DFT results

r2SCAN predicts that Zn substituting for V (site 3 of 3) in BaV3O8 (P21/m) (1 in 12) has a net spin moment of the cell of 1 μB and a largest spin moment on one atom of 0.377 μB.

PBEsol predicts that a La-for-Ca substitution (La(Ca)) in CaInAlF6 (P312, #149) (1 in every 6 substituted) has a net spin moment of the cell of 1 μB and a largest spin moment on one atom of 0.084 μB.

BEEF-vdW gives neutral antisite Co on the Ir sublattice (Co(Ir)) in Ti4Ir2Co (R-3m, #166) (supercell size: 28 atoms) (remark: doubtful) a net spin moment of the cell of 3.286 μB.

HSE12s predicts that a S-for-F substitution (S(F)) (7-fold site) in SrAg6F8 (R-3, #148) (1 in every 16 substituted) has a net spin moment of the cell of 1 μB.

PBEsol predicts that a Mn-for-Ge substitution (Mn(Ge)) in β-Ge3N4 (1 in every 18 substituted) has a net spin moment of the cell of 3 μB and a largest spin moment on one atom of 2.258 μB.

PBEsol gives an In-for-Hf substitution (In(Hf)) (8-fold site) in Hf3GeO8 (I-42m, #121) (1 in every 12 substituted) (remark: doubtful) a net spin moment of the cell of 0.235 μB and a largest spin moment on one atom of 0.015 μB.

r²SCAN+rVV10 predicts that an As-for-Se substitution (As(Se)) in K5CoSeO2 (P4/mmm, #123) (1 in every 4 substituted) has a net spin moment of the cell of 9 μB and a largest spin moment on one atom of 1.909 μB.

TASK gives a Ba-for-K substitution (Ba(K)) in K2NaAlP2 (Ibam, #72) (1 in every 8 substituted) a net spin moment of the cell of 1 μB and a largest spin moment on one atom of 0.067 μB.

PBEsol gives a Cl-for-O substitution (Cl(O)) (site 2 of 3) in La2WO6 (P2_1/c, #14) (4.17% Cl doping) a net spin moment of the cell of 1 μB.

r2SCAN gives C substituting for N (5-fold site) in Ca2NbN3 (Cmc21) (16.7% C) a net spin moment of the cell of 1 μB and a largest spin moment on one atom of 0.477 μB.

r²SCAN+rVV10 gives Fe substituting for Co in LaCoN3 (C2/m) (8.33% Fe) (remark: doubtful) a net spin moment of the cell of 1 μB and a largest spin moment on one atom of 1.643 μB.

PBEsol+D3 predicts that a neutral In vacancy in Ba2In2O5 (C2/c) (36-atom cell) has a net spin moment of the cell of 3 μB and a largest spin moment on one atom of 0.814 μB.

r2SCAN predicts that Cs substituting for K in K2NaMnCl6 (I4/m) (1 in 6) has a net spin moment of the cell of 12 μB and a largest spin moment on one atom of 3.752 μB.

LDA+U gives a Mn-for-Ge substitution (Mn(Ge)) (site 5 of 7) in Ge7C (Imm2, #44) (1 in every 28 substituted) (remark: doubtful: the moment doesn't fit the electron count, so bands are partly filled on this k-mesh) a net spin moment of the cell of 3.753 μB and a largest spin moment on one atom of 3.977 μB.

r²SCAN+D3(BJ) predicts that a neutral Cl vacancy (V(Cl)) (site 3 of 3) in C3Se2Cl4 (P2_1/m, #11) (supercell size: 36 atoms) has a net spin moment of the cell of 1 μB and a largest spin moment on one atom of 0.376 μB.

PBEsol+D3 gives a Ga-for-Si substitution (Ga(Si)) in beta-Sr2SiO4 (1 in every 4 substituted) a net spin moment of the cell of 1 μB and a largest spin moment on one atom of 0.494 μB.

PBEsol gives a Se-for-Cl substitution (Se(Cl)) (next to 1 V) in K2VCl3F (Immm, #71) (1 in every 15 substituted) (remark: not the ground state) a net spin moment of the cell of 14 μB and a largest spin moment on one atom of 2.200 μB.

PBEsol predicts that a Na-for-Ge substitution (Na(Ge)) in Gd2GeO5 (P2_1/c, #14) (1 in every 4 substituted) has a net spin moment of the cell of 55 μB and a largest spin moment on one atom of 6.864 μB.

mBEEF gives a N-for-O substitution (N(O)) (site 1 of 3) in SrAl2O4 (Ama2, #40) (12.5% N doping) a net spin moment of the cell of 1 μB and a largest spin moment on one atom of 0.559 μB.

PBEsol predicts that Sb substituting for Cu in SrCu2B2O6 (I4/mcm) (1 in 8) (remark: not the ground state; doubtful: two programs disagree under PBEsol) has a net spin moment of the cell of 6 μB and a largest spin moment on one atom of 0.564 μB.

TM gives a neutral Ir vacancy (V(Ir)) in NaCaIrH6 (F-43m, #216) (supercell size: 72 atoms) (remark: doubtful: the moment doesn't fit the electron count, so bands are partly filled on this k-mesh) a net spin moment of the cell of 0.852 μB and a largest spin moment on one atom of 0.022 μB.

rVV10 gives a Bi-for-Se substitution (Bi(Se)) (site 3 of 4) in ordered InTe0.375Se0.5S0.125 (P3m1, #156) (1 in every 12 substituted) (remark: doubtful) a net spin moment of the cell of 0.387 μB and a largest spin moment on one atom of 0.046 μB.

PBEsol predicts that a P-for-O substitution (P(O)) (5-fold site) in palmierite-type Ba3V2O8 (3.12% P doping) has a net spin moment of the cell of 1 μB and a largest spin moment on one atom of 0.384 μB.

SCAN predicts that a P-for-O substitution (P(O)) (6-fold site) in Sr6ZrO8 (Fm-3m, #225) (12.5% P doping) has a net spin moment of the cell of 1 μB and a largest spin moment on one atom of 0.270 μB.